Simulation summary

Within PBE, monoclinic CsMg$_8$Y [C2/m] is found to have an avg. 1NN shell distance (Mg site) of 3.217 angstrom.